Calculated properties

gas-phase proton-transfer reaction SiCl2F2 + HF → SiClF3 + HCl by ωB97X-D3(BJ) -> Si-F bond length in the first product (bond formed by the reaction) 1.57 angstrom, Mayer bond order of the first product's new silicon–fluorine bond 1.19, partial atomic charge (Hirshfeld) on Si in product 1 0.59 e, H-Cl distance (new bond, second product) 1.28 angstrom, second-product Mayer bond order for the newly created H–Cl bond 0.99
reactant complex (RC) of the silylation AlF3(g) + Si2Cl6(g) → Al(SiCl3)F2(g) + SiCl3F(g), singlet by ωB97X-D3(BJ) -> Si–F distance (bond formed in the reaction) 2.93 angstrom, silicon-fluorine bond order from Mayer analysis for the bond that the reaction forms 0.04